Calculated properties

[HSE06] O-vacancy defect near the interface of an amorphous Y₂O₃ film on amorphous SiO₂, mixed Si/Y coordination (2 Si, 1 Y), 0.2 Å inside a-SiO₂ from interface 1 (remark: one site in one model; a metastable level; not converged with the cell's size; this method missed its lab check): thermodynamic transition level ε(+2/+1) relative to the valence band maximum of amorphous Y₂O₃ = 2.12 eV, EC − Et (+2/+1, a-Y₂O₃) = 3.03 eV, thermodynamic transition level ε(+2/+1) relative to the valence band maximum of amorphous SiO₂ = 3.54 eV, EC − Et (+2/+1, a-SiO₂) = 3.94 eV